PBE0@PBE gives sinoite (Si2N2O) a calculated smallest valence-to-conduction band gap at the same k-point of 7.265 eV.

r2SCAN predicts that the (001) face of B1 NaH (t_film = 21.5 Å) has a calculated smallest valence-to-conduction band gap at the same k-point of 4.327 eV.

HSE03 predicts that a sheet of Sb4Se3Te3 in P2/m (1 layer) has a calculated smallest valence-to-conduction band gap at the same k-point of 0.765 eV.

PBE predicts that ordered GaSe0.5S0.5 in P-3m1 has a calculated smallest valence-to-conduction band gap at the same k-point of 1.219 eV.

HSE06@PBE gives the (111) face of antifluorite Rb2Se in Fm-3m (t_film = 18.4 Å) a calculated smallest valence-to-conduction band gap at the same k-point of 2.781 eV.

HSE06@PBE predicts that the (010) face of C6 Li1 Na5 in Imm2 (t_film = 6.1 Å) has a calculated smallest valence-to-conduction band gap at the same k-point of 4.681 eV.

r2SCAN+rVV10 predicts that a sheet of Sn3Ge5S4Se4 in Pm (2 layers) has a calculated smallest valence-to-conduction band gap at the same k-point of 0.877 eV.